Formula & Space group & Case & Theory & Result \\
\hline
Ba$_{2}$Zn$_{2}$Sb$_{2}$O & P6$_{3}$/mmc, No. 194 & (11$\bar{2}$8)-oriented surface & r²SCAN+rVV10 & surface energy 0.84 J/m² \\
Ti4GeN3 & P63/mmc & - & DFT (r2SCAN) & cell volume per atom 11.1 A^3/atom \\